crystal  space group  system  functional  remark  ΔEf [eV]
Co3Pd2Ni5  Cm  neutral Pd vacancy (next to 2 Co, 6 Ni and 5 Pd), 30-atom cell, from the pure elements  DFT-HSE06  doubtful: it includes the strain energy of another functional's geometry  0.51
tetragonal YAg₂Si₂  I4/mmm, tetragonal  neutral nitrogen interstitial, 25-atom supercell, elemental reference states  DFT-HSE06  doubtful: it includes the strain energy of another functional's geometry  0.89